DFT results

## m-HfO₂(-111) (bare, then O exchanged for 2 F, 0.8/nm²), recoil ejection of F from the surface, PKA: outermost F with 3 F–Hf bonds to the surface, E_PKA = 7.889 eV, direction: outward normal, cell: 1.31 nm², temperature: 0 K, one trajectory
r²SCAN molecular dynamics results
force pulling the F back (at 6.15 fs): 2.77 eV/Å
force pulling the F back (at 12.93 fs): 2.61 eV/Å
force pulling the F back (at 19.24 fs): 1.96 eV/Å
force pulling the F back (at 27.68 fs): 1.36 eV/Å
force pulling the F back (at 37.01 fs): 0.93 eV/Å
force pulling the F back (at 45.41 fs): 0.65 eV/Å